{"formula": "C11H7ClO3", "sg": "P-1, No. 2", "xc": "r2SCAN+rVV10", "mh* along [110] [m0]": 2.7}
{"formula": "C9H16N2O3", "sg": "P-1, No. 2", "xc": "r2SCAN+rVV10", "effective mass of holes at an angle of 8° to [11−1] [m0]": 3.4, "effective mass of holes at an angle of 17° to [1−10] [m0]": 34}
{"formula": "EuSc3(BO3)4", "sg": "C2/c, No. 15", "xc": "DFT-r2SCAN", "hole effective mass along b [m0]": 2.1, "mh at 2° to [100] [m0]": 5.8, "mh* (2° from c*) [m0]": 11}
{"formula": "CsCuScF6", "sg": "Imma", "xc": "DFT-r2SCAN", "c-axis hole effective mass [m0]": 5.3, "hole effective mass along b [m0]": 12, "hole effective mass along the a axis [m0]": 12}
{"formula": "Ge3As2P", "sg": "C2/m, No. 12", "xc": "r2SCAN+rVV10", "mh at 4° to [100] [m0]": 0.15, "hole effective mass along b [m0]": 0.72, "mh* (4° from c*) [m0]": 2.7}
{"formula": "Li3Tm3ZrSe8", "sg": "R-3m, No. 166", "xc": "DFT-r2SCAN", "effective hole mass parallel to the ab plane [m0]": 1.4, "c-axis hole effective mass [m0]": 0.46}
{"formula": "RaSiH6", "sg": "R-3m, No. 166", "xc": "DFT-r2SCAN", "effective hole mass parallel to the ab plane [m0]": 0.93, "c-axis hole effective mass [m0]": 0.98}
{"formula": "Sr2CeMnO6", "sg": "P21/c, No. 14", "xc": "r2SCAN+U", "mh* (3° from c*) [m0]": 5.1, "hole effective mass along b [m0]": 5.3, "mh at 3° to [100] [m0]": 5.8}
{"formula": "Tl4SmDy3S8", "sg": "R-3m, No. 166", "xc": "r2SCAN+rVV10", "effective hole mass parallel to the ab plane [m0]": 0.58, "c-axis hole effective mass [m0]": 0.20}
{"formula": "RbK2Al3F12", "sg": "R-3m, No. 166", "xc": "DFT-r2SCAN", "effective hole mass parallel to the ab plane [m0]": 11, "c-axis hole effective mass [m0]": 16}
{"formula": "ErYMgS4", "sg": "Imma, No. 74", "xc": "DFT-r2SCAN", "hole effective mass along the a axis [m0]": 1.1, "c-axis hole effective mass [m0]": 1.3, "hole effective mass along b [m0]": 1.4}
{"formula": "Na2LiScBr6", "sg": "R3, No. 146", "xc": "r2SCAN+rVV10", "effective hole mass parallel to the ab plane [m0]": 3.6, "c-axis hole effective mass [m0]": 1.0}
{"formula": "Sr10CoFe4Mo5O30", "sg": "P1, No. 1", "xc": "r2SCAN+U", "hole effective mass along the a axis [m0]": 1.1, "effective mass of holes at an angle of 10° to [1−1−1] [m0]": 33}
{"formula": "Os2OF8", "sg": "C2/m", "xc": "r2SCAN+rVV10", "mh* (10° from c*) [m0]": 6.3, "hole effective mass along b [m0]": 9.2}
{"formula": "NaNpSn2Cl8", "sg": "P-1, No. 2", "xc": "r2SCAN+rVV10", "effective mass of holes at an angle of 21° to [110] [m0]": 7.8, "mh at 22° to [100] [m0]": 18}
{"formula": "Li3YNp2Se6", "sg": "C2/m, No. 12", "xc": "DFT-r2SCAN", "hole effective mass along b [m0]": 0.63, "hole effective mass along the a axis [m0]": 0.66, "effective hole mass along the ab-plane normal [m0]": 8.7}
{"formula": "Cs2MgZn2S4", "sg": "C2/m, No. 12", "xc": "r2SCAN+rVV10", "effective mass of holes at an angle of 21° to [10−1] [m0]": 0.64, "effective mass of holes at an angle of 16° to [101] [m0]": 2.3, "hole effective mass along b [m0]": 3.7}
{"formula": "RaSi7P10", "sg": "P1", "xc": "DFT-r2SCAN", "effective mass of holes at an angle of 4° to [01−1] [m0]": 0.78, "effective mass of holes at 7° to the bc-plane normal [m0]": 1.5, "effective mass of holes at an angle of 7° to [011] [m0]": 5.7}
{"formula": "NH4LaCl4", "sg": "I41/a, No. 88", "xc": "DFT-r2SCAN", "effective hole mass parallel to the ab plane [m0]": 3.4, "c-axis hole effective mass [m0]": 0.75}
{"formula": "Fr3TcO3", "sg": "P21/m, No. 11", "xc": "r2SCAN+rVV10", "hole effective mass along b [m0]": 3.6}
{"formula": "C3H8N4O2", "sg": "P21/c, No. 14", "xc": "r2SCAN+rVV10", "effective mass of holes at an angle of 28° to [101] [m0]": 2.5, "effective mass of holes at an angle of 18° to [10−1] [m0]": 3.5, "hole effective mass along b [m0]": 26}
{"formula": "RbZrCl5", "sg": "C2/c", "xc": "r2SCAN+rVV10", "effective mass of holes at 8° to the bc-plane normal [m0]": 4.1, "hole effective mass along b [m0]": 8.2, "hole effective mass at 8° from the c axis [m0]": 8.9}
{"formula": "BaBe2(PO4)2", "sg": "P-3m1", "xc": "DFT-r2SCAN", "effective hole mass parallel to the ab plane [m0]": 1.1}
{"formula": "Cs3PO3F2", "sg": "Fmm2, No. 42", "xc": "DFT-r2SCAN", "hole effective mass along the a axis [m0]": 3.2, "hole effective mass along b [m0]": 34}
{"formula": "Sr2GdRuO6", "sg": "I4/m, No. 87", "xc": "DFT-r2SCAN", "effective hole mass parallel to the ab plane [m0]": 3.0}
{"formula": "Sr3O(CO4)", "sg": "I4/mcm, No. 140", "xc": "DFT-r2SCAN", "effective hole mass parallel to the ab plane [m0]": 2.6, "c-axis hole effective mass [m0]": 0.59}
{"formula": "RbBe4(BO3)3", "sg": "Pnma, No. 62", "xc": "DFT-r2SCAN", "hole effective mass along b [m0]": 5.8, "c-axis hole effective mass [m0]": 6.7, "hole effective mass along the a axis [m0]": 14}
{"formula": "Tl4PbI6", "sg": "Pbam, No. 55", "xc": "r2SCAN+rVV10", "c-axis hole effective mass [m0]": 0.55, "hole effective mass along b [m0]": 1.0, "hole effective mass along the a axis [m0]": 1.5}
{"formula": "Ag2Ga2TeS3", "sg": "C2, No. 5", "xc": "DFT-r2SCAN", "mh* (30° from c*) [m0]": 0.40, "hole effective mass along b [m0]": 1.1, "mh at 30° to [100] [m0]": 2.0}
{"formula": "K3Ca2H7", "sg": "I4/mmm", "xc": "DFT-r2SCAN", "effective hole mass parallel to the ab plane [m0]": 7.5, "c-axis hole effective mass [m0]": 14}
{"formula": "ferroelectric diammonium sulfate", "xc": "r2SCAN+rVV10", "hole effective mass along the a axis [m0]": 8.4, "c-axis hole effective mass [m0]": 35}
{"formula": "C19H13ClO", "sg": "Pc, No. 7", "xc": "r2SCAN+rVV10", "c-axis hole effective mass [m0]": 3.3, "hole effective mass along b [m0]": 4.7}